First-principles data

Task: estimate the r²SCAN result for monoclinic Ni2Pd8Cu (space group C2/m, #12).
Answer: mean atomic volume 14.1 A^3/atom

Q: What does HSE give for monoclinic K2LiUSe4 (space group P2/m, #10)?
A: The computed smallest direct gap is 1.87 eV.

Task: estimate the r²SCAN shifted to the HSE06 gap + SOC result for Sc2NiPtSb2 (space group Pm).
Answer: n(0) 4.01, high-frequency relative permittivity 16.1, real part of the complex refractive index at 589 nm 4.71, double refraction at long wavelengths 0.032, 589 nm birefringence 0.105 and photon energy hν at the 1 per micron onset of direct absorption 1.23 eV

Task: estimate the r²SCAN result for orthorhombic RhPd6Zn5 (space group Cmmm, #65).
Answer: imaginary part of the dielectric constant due to interband transitions at 0.5 eV 77, imaginary part of the dielectric constant due to interband transitions at 0.75 eV 52, imaginary part of the dielectric constant due to interband transitions at 1 eV 51, imaginary part of the dielectric constant due to interband transitions at 1.25 eV 43, imaginary part of the dielectric constant due to interband transitions at 1.5 eV 31 and imaginary part of the dielectric constant due to interband transitions at 2 eV 19

Q: What does r²SCAN give for hexagonal Ba(BF4)(PF6) (space group P-62m, #189)?
A: The effective mass of electrons is 0.66 m_0.

Q: What does r²SCAN give for rhombohedral SrCa2Pd3Pt6 (space group R-3m, #166)?
A: The average interband ε₂ between 800 and 2500 nm is 42.

Task: estimate the r²SCAN shifted to the HSE06 gap result for CaIn2ZrO6 (space group R3).
Answer: photon energy hν at the 1 per micron onset of direct absorption 4.42 eV, computed absorption onset relative to the band gap 0.15 eV, photon energy hν at the 10 per micron onset of direct absorption 5.12 eV, optical absorption coefficient for vertical transitions at a wavelength of 589 nm 0.00 per μm and theoretical maximum power conversion efficiency of a 0.5 μm thick solar cell from direct absorption 0.0 %

Q: What does r²SCAN give for hexagonal Ti3MnRu2Al3 (space group P-62m, #189)?
A: The occupation n_3d per Ti atom is 2.9, the mean energy of the filled titanium 3d states measured from the Fermi level is -1.84 eV, the occupation n_3d per Mn atom is 6.0, the mean energy of the filled manganese 3d states measured from the Fermi level is -1.47 eV, the occupation n_4d per Ru atom is 7.6 and the mean energy of the filled ruthenium 4d states measured from the Fermi level is -2.28 eV.